At the r2SCAN+U level, FeP2O6 in C2/c (remark: has imaginary modes) shows a most imaginary phonon frequency of -17 cm-1, a highest phonon frequency of 1369 cm-1 and a highest longitudinal phonon frequency at gamma of 1355 cm-1.
According to r2SCAN+U, KTl2MoF6 in Fm-3m (remark: has imaginary modes) has a most imaginary phonon frequency of -94 cm-1 and a highest phonon frequency of 545 cm-1.
At the r²SCAN level, monoclinic CdTcO4Cl in C2/m (remark: has imaginary modes) shows a most imaginary phonon frequency of -35 cm-1, a highest phonon frequency of 989 cm-1 and a highest longitudinal phonon frequency at gamma of 989 cm-1.
At the r2SCAN+U level, Sr2La3CoFe4O15 in R3m (remark: has imaginary modes) shows a most imaginary phonon frequency of -149 cm-1.
At the r2SCAN+U level, cubic MnSnF6 in Fm-3m (remark: has imaginary modes) shows a most imaginary phonon frequency of -44 cm-1, a highest phonon frequency of 643 cm-1 and a highest longitudinal phonon frequency at gamma of 639 cm-1.
According to r2SCAN+U, tetragonal TaMo2O6 in P4_2nm (remark: has imaginary modes) has a most imaginary phonon frequency of -207 cm-1 and a highest phonon frequency of 808 cm-1.
According to r²SCAN, tetragonal yttrium oxyfluoride (remark: has imaginary modes) has a most imaginary phonon frequency of -158 cm-1, a highest phonon frequency of 645 cm-1 and a highest longitudinal phonon frequency at gamma of 626 cm-1.
At the r2SCAN+U level, orthorhombic FeZr2F11 in Ibam (remark: has imaginary modes) shows a most imaginary phonon frequency of -131 cm-1 and a highest phonon frequency of 690 cm-1.
At the r²SCAN level, Gd8Sn3O8 in C2/m (remark: has imaginary modes) shows a most imaginary phonon frequency of -31 cm-1.
At the r²SCAN level, Li3IrH6 in Pnma (remark: has imaginary modes) shows a most imaginary phonon frequency of -189 cm-1, a highest phonon frequency of 2235 cm-1 and a highest longitudinal phonon frequency at gamma of 2234 cm-1.
According to r2SCAN+rVV10, triclinic C4H10CaN2O5 in P-1 (remark: has imaginary modes) has a most imaginary phonon frequency of -36 cm-1, a highest phonon frequency of 3559 cm-1 and a highest longitudinal phonon frequency at gamma of 3559 cm-1.
At the r2SCAN+rVV10 level, orthorhombic Ba4Sb2SiSe11 in Cmc2_1 (remark: has imaginary modes) shows a most imaginary phonon frequency of -12 cm-1, a highest phonon frequency of 451 cm-1 and a highest longitudinal phonon frequency at gamma of 451 cm-1.